aqueous species Co(CH<sub>2</sub>N<sub>5</sub>)<sub>2</sub>(OH)(H<sub>2</sub>O)⁻, tetrahedral, quartet, ligand bound by 2 ring N; ligand, in any protonation state: 5-aminotetrazolate / ωB97M-V/SMD//B3LYP-D4 with no outer waters / lowest Wiberg bond order from Co to the ligand's ring N 0.27 / highest Wiberg bond order from Co to the ligand's ring N 0.28 / WBO(Co–OH) 0.37 / Co–OH2 Wiberg bond index 0.17